[PBEsol on HSE06 geometries] monoclinic hafnia, vanadium substituting for hafnium, charge +2, spin 1/2, about C1 symmetry, nucleus: O with 3 Hf at 2.05 to 2.14 Å, 2.55 Å from the atom with the most spin (remark: a lower, rearranged state exists): ¹⁷O isotropic hyperfine coupling constant = -12.3 MHz, uniaxial hyperfine constant b of the oxygen-17 nucleus (A∥ = a + 2b) = -24.7 MHz, oxygen-17 quadrupole coupling constant (QCC) = -1.90 MHz, N↑ − N↓ in the atom's Voronoi cell = 0.159 electrons
[r2SCAN on HSE06 geometries] θ-aluminum oxide, complex of an oxygen monovacancy and silicon substituting for aluminum (V_O–Si_Al), charge 0, spin 1/2, on the Al site with 4 O at a mean 1.77 Å and the O site with 3 Al at a mean 1.79 Å, about C1 symmetry, nucleus: O with 3 Al at 1.75 to 1.88 Å, 1.87 Å from the atom with the most spin (remark: in a test radical the isotropic part was over 25% off the all-electron value): ¹⁷O isotropic hyperfine coupling constant = -47.7 MHz, uniaxial hyperfine constant b of the oxygen-17 nucleus (A∥ = a + 2b) = -6.93 MHz